Calculated properties

formula & symmetry & functional & crystallographic density D_x [g/cm^3] & E_hull (compound itself excluded from the hull) [meV atom⁻¹] & atomisation energy per atom [eV/atom] \\
\hline
bismuth oxyselenide (Bi₂O₂Se) & I4/mmm & r2SCAN+rVV10 & 9.58 & -70 & 3.81 \\
KLiI2 & I-42d & r2SCAN+rVV10 & 3.39 & 47 & 2.85 \\